otherwise H-covered Si(001)-2×1 with rebonded SB steps, reaction Ge2H6(g) → GeH3* + GeH3* (dissociative adsorption; GeH3 goes to the Ge atom and GeH3 to the Si atom) at two neighbouring rebonded atoms at a step's foot (bare Si and bare Ge), 4.73 nm² cell | transition-state theory on r2SCAN+rVV10 (remark: this method missed its lab check on barriers) | log10 of the surface reaction rate constant in s⁻¹, starting from the adsorbed state, at 800 °C: 9.9 | log10 of the surface reaction rate constant in s⁻¹, starting from the adsorbed state, at 1000 °C: 10.3
dissociative attachment of a free electron to AsH3 (gas phase, products AsH2⁻ and H) | CCSD(T)//ωB97X-D3(BJ) (remark: not checked against measurements) | Eth (thermochemical, 0 K): 1.89 eV
vacancy-compensated Gd-doped Pca2₁ Hf0.5Zr0.5O2, Gd on 12.5% of cation sites and vacancies on 3.12% of O sites, (111) layer strained biaxially by 0%, random alloy modelled by a single Hf14Zr14Gd4O62 SQS, no domain walls, long axis as 1 and polarization direction as 3, fluorite taken as the nonpolar reference | LDA (remark: not checked against measurements) | stiffness tensor element c44: 70 GPa | stiffness tensor element c55: 67 GPa | stiffness tensor element c66: 97 GPa
non-crystalline In-Zn oxide of metal composition In:Zn = 5:1, O atom (bonded to 3 In and 1 Zn; 2.79 Å from the defect) at an O vacancy holding two H (charge 0; as two H on metals; the missing O was bonded to 4 In and 1 Zn; nearest metals Zn at 1.7 Å, In at 2.4 Å, In at 2.6 Å, In at 2.7 Å and In at 2.7 Å) | LAK on r2SCAN geometries (remark: such values missed their lab check; a learned potential made the glass) | ¹⁷O quadrupolar coupling constant C_Q: -1.81 MHz
alpha-quartz SiO2, O self-interstitial neighboring a C substitutional on Si, charge -1, spin 1/2, about C1 symmetry, nucleus: Si with 5 O at 1.64 to 1.84 Å, 1.64 Å from the atom with the most spin | DD-PBE0 on HSE06 geometries (remark: this charge is never the stable one; the isotropic part lacks core polarization) | isotropic ²⁹Si hyperfine parameter A_iso: 50.5 MHz | ²⁹Si anisotropic HFCC A_aniso (A∥ = A_iso + 2A_aniso): -1.06 MHz
O vacancy near the amorphous HfO2/amorphous InGaZnO4 interface, d = 2.4 Å from interface 1 into a-InGaZnO4, first shell 1 Ga / 2 In / 1 Zn, EF = EV (a-InGaZnO4), μ ref. O2 molecule | HISS (remark: one site in one model; includes a wider rearrangement of the stack; not checked against measurements) | ΔHf (q = +1): 0.57 eV | ΔHf (q = 0): 3.51 eV
AuPb2 (space group I4/mcm), r2SCAN structure | LAK + Boltzmann transport with a constant relaxation time (remark: the same calculation in r2SCAN missed its lab check on Hall coefficients for a constant mean free path) | 295 K ordinary Hall coeff. (low field, B along a, − for electrons, + for holes): -1.71 ×10⁻¹⁰ m³/C | low-field ordinary Hall coeff. (295 K, B ∥ c, n-type negative): 1.30 ×10⁻¹⁰ m³/C | ordinary Hall coefficient R0 in the weak-field limit at 295 K, averaged over directions (negative for electron-like carriers): -0.707 ×10⁻¹⁰ m³/C
a-InGaZnO (In:Ga:Zn = 2:1:1), hydroxyl's O at an O vacancy holding two H (charge +2) | HSE06 on r2SCAN geometries (remark: such values missed their lab check; a learned potential made the glass; some sites include a lasting rearrangement of the glass) | average absolute ¹⁷O quadrupole coupling constant C_Q for 7 sites: 5.83 MHz | smallest absolute ¹⁷O NQCC (C_Q) of 7 oxygen sites: 4.64 MHz | upper end of the range of ¹⁷O C_Q magnitudes across 7 sites: 6.67 MHz | SD (1σ) of abs(C_Q) for ¹⁷O over 7 sites: 0.84 MHz
SiH2OC(CH3)(CHC(CH3)(O)) adsorbed on Ni/Si-terminated NiSi(010) (axes b < a < c) | optB88-vdW//rev-vdW-DF2 (remark: the same calculation in rev-vdW-DF2 missed its lab check; some starts fell apart, so it may be short-lived) | formation energy referenced to gas-phase CH4, H2O, SiH4 and H2: 1.88 eV
MoO2Cl2* → MoO2Cl* + Cl* on Mo(110) with 8.0 × 10¹⁴ Cl atoms/cm² present beforehand, surface cell area 1.12 nm² | RPBE//rev-vdW-DF2 (remark: the layer rearranges into a higher form than its reference, and a lower one may exist) | transition-state level on the energy profile, with the gas-phase reactant as zero: 1.70 eV | ETS(covered) − ETS(clean), both relative to the gas phase: 4.09 eV
GaF3(01-12) slab at its fivefold-coordinated site, reaction Ga* + 3 F* + PMe3(g) → Ga vacancy + GaF3(PMe3)(g) at a top Ga atom (originally bonded to 5 F), 2.01 nm² surface cell | ωB97M-V//r2SCAN+rVV10 (remark: not checked against measurements) | net reaction energy per atom removed: 2.85 eV
a-HfO2 slab with 6.7 surface OH per nm², reaction OH* + triazole → C2H2N3* + H2O (triazole = 1,2,4-triazole), 1.19 nm² supercell | r2SCAN+rVV10 (remark: not checked against measurements; one patch of a glass that a learned potential made) | ΔEr for forming the adsorbed products from the non-interacting reactants: -0.89 eV | reaction energy to the fully separated products, referenced to the separated reactants: -0.10 eV | byproduct desorption energy, E_des: 0.79 eV